Within AM05, a neutral Al vacancy in Ca3ZnAl3Sn2 (space group P31m) (27-atom cell, from the pure elements) (remark: doubtful: it includes the strain energy of another functional's geometry) is found to have a defect formation energy of 1.04 eV.
Within LDA, the neutral point defect N(C) (site 1 of 2) in Zr₅C₄N (space group Immm) (30-atom supercell, referenced to the pure elements) (remark: doubtful: it includes the strain energy of another functional's geometry) is found to have a defect formation energy of -2.89 eV.
Within PBEsol, the neutral point defect V(P) (site 3 of 4) in Ga₅AlP₆ (space group Pmm2) (24-atom supercell, referenced to the pure elements) (remark: doubtful) is found to have a defect formation energy of 3.39 eV.
Within PBEsol, the neutral point defect V(Ga) in Ba₅Au₂Ga (space group I4/mcm) (32-atom supercell, referenced to the pure elements) is found to have a defect formation energy of 0.97 eV.
The neutral point defect V(In) (site 3 of 4) in CaLa₂In₉ (space group P4/mmm) (24-atom supercell, referenced to the pure elements) was studied in PET-OMAD-S (machine-learned potential), where its defect formation energy equals 0.86 eV.
Within vdW-DF2, the neutral point defect V(Mg) (site 1 of 3) in ordered Mg₀.₃₇₅Cd₀.₂₅Zn₀.₃₇₅O (space group P3m1) (48-atom supercell, referenced to the pure elements) (remark: doubtful: it includes the strain energy of another functional's geometry) is found to have a defect formation energy of 8.31 eV.
Within MACE-MPA-0 (machine-learned potential), the neutral point defect Ag(Y) (next to 5 Ag and 3 Ga) in Y₄Ag₃Ga (space group R-3m) (32-atom supercell, referenced to the pure elements) is found to have a defect formation energy of 0.95 eV.
Within LDA, the neutral point defect Ti(Sr) (site 1 of 2) in Sr₃Ti₂SnO₉ (space group P-3m1) (30-atom supercell, referenced to the pure elements) (remark: doubtful: it includes the strain energy of another functional's geometry) is found to have a defect formation energy of 4.95 eV.
A neutral Pt vacancy (9-fold site) in YPt3P (space group Pm) (30-atom cell, from the pure elements) was studied in r2SCAN, where its defect formation energy equals 1.79 eV.
Within SG4, a neutral Mg-on-As antisite in MgRh6SiAs3 (space group P-6m2) (33-atom cell, from the pure elements) (remark: doubtful: it includes the strain energy of another functional's geometry) is found to have a defect formation energy of 1.24 eV.
Within PBEsol, the neutral point defect Co(Pt) (site 3 of 5) in VCoPt₁₄ (space group P4/mmm) (32-atom supercell, referenced to the pure elements) is found to have a defect formation energy of 0.25 eV.
The neutral point defect Sb(S) (6-fold site) in InSbSTe₂ (space group P1) (30-atom supercell, referenced to the pure elements) was studied in rVV10, where its defect formation energy equals 1.37 eV.
Within r2SCAN, the neutral point defect V(Cu) (next to 3 Al and 6 Y) in YCuAl (space group P-62m) (27-atom supercell, referenced to the pure elements) is found to have a defect formation energy of 1.01 eV.
A neutral O vacancy (site 2 of 2) in Mg2VO3 (space group Immm) (48-atom cell, from the pure elements) was studied in r2SCAN, where its defect formation energy equals 6.45 eV.
The neutral point defect V(Li) in Li₃BaTa₄O₁₂ (space group Im-3) (40-atom supercell, referenced to the pure elements) was studied in HSE06 (remark: doubtful: it includes the strain energy of another functional's geometry), where its defect formation energy equals 1.23 eV.
The neutral point defect Pt(Ga) (10-fold site) in BaPt₂CuGa₄ (space group R-3m) (32-atom supercell, referenced to the pure elements) was studied in HSE06 (remark: doubtful: it includes the strain energy of another functional's geometry), where its defect formation energy equals -0.04 eV.
Within r2SCAN, the neutral point defect Ni(S) in NiSO₄ (space group Cmcm) (36-atom supercell, referenced to the pure elements) (remark: not the ground state; doubtful) is found to have a defect formation energy of 6.11 eV.
Within HSE06+D3(BJ), the neutral point defect V(Pt) (next to 3 Se and 3 Te) in Pt₃TeS₂Se₃ (space group P3m1) (36-atom supercell, referenced to the pure elements) (remark: doubtful: it includes the strain energy of another functional's geometry) is found to have a defect formation energy of 3.18 eV.
Within HSE06, a neutral Al-on-Y antisite (12-fold site) in Y3Co2Al9 (space group C2/m) (28-atom cell, from the pure elements) (remark: doubtful: it includes the strain energy of another functional's geometry) is found to have a defect formation energy of 2.83 eV.
Within rev-vdW-DF2, the neutral point defect V(Sn) (next to 3 S and 3 Se) in ordered HfSnS₃.₅Se₀.₅ (space group P3m1) (36-atom supercell, referenced to the pure elements) is found to have a defect formation energy of 2.53 eV.
A neutral In-on-Cu antisite in CoCuIn2 (space group P4/mmm) (32-atom cell, from the pure elements) was studied in PBEsol, where its defect formation energy equals 1.35 eV.
A neutral Mg interstitial in MgPb2SnS4 (space group P-1) (32-atom cell, from the pure elements) was studied in PET-OMat-S (machine-learned potential), where its defect formation energy equals 0.54 eV.
The neutral point defect Hᵢ in Sr₃Ca₂Al₅Sn (space group P-6m2) (33-atom supercell, referenced to the pure elements) was studied in PBEsol, where its defect formation energy equals -0.34 eV.
Within r²SCAN+SOC, the neutral point defect V(Mo) in Mo₃N₂ (space group C2/c) (Mo-rich limit, 30-atom supercell) (remark: doubtful: it includes the strain energy of another functional's geometry) is found to have a defect formation energy of 0.29 eV.
Within r²SCAN+D3(BJ), a neutral P vacancy in Ca2Cu2PAs (space group P-6m2) (24-atom cell, from the pure elements) (remark: doubtful: it includes the strain energy of another functional's geometry) is found to have a defect formation energy of 4.37 eV.
The neutral point defect Baᵢ in BaZnIn₆ (space group P4/mmm) (32-atom supercell, referenced to the pure elements) was studied in PBEsol, where its defect formation energy equals 1.29 eV.
A neutral H interstitial in Hf3ZrSe6Te2 (space group P2/m) (24-atom cell, from the pure elements) was studied in r²SCAN+D3(BJ), where its defect formation energy equals 0.94 eV.
Within PBEsol, the neutral point defect V(Ru) in RuFeTe₄ (space group P2/m) (24-atom supercell, referenced to the pure elements) (remark: doubtful) is found to have a defect formation energy of 1.65 eV.
Within PBEsol, the neutral point defect Sn(Mg) in MgSn₅ (space group P-62m) (Mg-rich limit, 36-atom supercell) is found to have a defect formation energy of 0.31 eV.
Within r2SCAN, the neutral point defect Hg(Zn) in ordered Hg₀.₇₅Zn₀.₂₅S₀.₅Se₀.₅ (space group Cmm2) (32-atom supercell, referenced to the pure elements) is found to have a defect formation energy of 1.34 eV.
Within MS2, a neutral Mg-on-In antisite in MgIn2 (space group I4/mmm) (27-atom cell, Mg-rich) (remark: doubtful: it includes the strain energy of another functional's geometry) is found to have a defect formation energy of -0.27 eV.
Within r2SCAN, the neutral point defect V(Al) in NaTl₂AlF₆ (space group Fm-3m) (40-atom supercell, referenced to the pure elements) is found to have a defect formation energy of 13.11 eV.